Calculated properties

amorphous Ga-Zn oxide (Ga:Zn = 2:1), O atom (bonded to 2 Ga and 1 Zn; 2.93 Å from the defect) at an O vacancy (charge 0; the missing O was bonded to 2 Ga and 1 Zn; nearest metals Ga at 1.5 Å, Ga at 1.6 Å, Zn at 2.4 Å, Zn at 3.1 Å and Ga at 3.2 Å)
functional: LAK on r²SCAN geometries
remark: such values missed their lab check; a learned potential made the glass
quadrupole coupling C_Q of ¹⁷O: 2.90 MHz